Computed values

## Ni3B (I-42m)
SOGGA results
remark: doubtful: it includes the strain energy of another functional's geometry
heat of formation: -0.29 eV per atom
experiment: Ni3B (orthorhombic, Pnma): formation enthalpy -88.9 kJ/mol (298 K)

## Al2PbZrO6 (R3)
SevenNet-l3i5+D3(BJ) (machine-learned potential) results
heat of formation: -2.66 eV per atom

## Li2CdSiS2Se2 (Pc)
LDA results
remark: doubtful: it includes the strain energy of another functional's geometry
heat of formation: -0.95 eV per atom

## AgSO4 (I-4)
rMS-RPBEl results
remark: doubtful: it relaxed to a cell whose proportions differ from the given one's by over 8%
heat of formation: -0.76 eV per atom

## LaLuO3 (P3m1)
r2SCAN results
heat of formation: -3.74 eV per atom

## CrPt4Cu3 (I4/mmm)
PBEsol results
heat of formation: -0.18 eV per atom

## NbVO4 (Pmc2_1)
HSE06 results
heat of formation: -2.71 eV per atom

## La2Bi4O8BrCl (I4/mmm)
PBEsol results
heat of formation: -2.08 eV per atom

## TiCu2Zn (P4/mmm)
r2SCAN results
heat of formation: -0.10 eV per atom

## BeCdGe2P4 (I-4)
PBEsol results
heat of formation: -0.16 eV per atom

## Sr3N2 (P-3m1)
PBEsol results
heat of formation: -0.55 eV per atom
experiment: Sr3N2 (phase not stated): formation enthalpy -393 kJ/mol (298 K)

## HfPdAuAl (F-43m)
MACE-MPA-0 (machine-learned potential) results
heat of formation: -0.68 eV per atom

## PdIrNi2Ge2 (P-6m2)
MS-B86bl results
heat of formation: -0.23 eV per atom

## CsKNa2Zn4P4 (I4mm)
PET-OMAD-S (machine-learned potential) results
heat of formation: -0.39 eV per atom

## Sc2InS (R-3m)
HSE06 results
heat of formation: -1.29 eV per atom

## MnBSbO (Pmc2_1)
PBEsol results
heat of formation: -0.49 eV per atom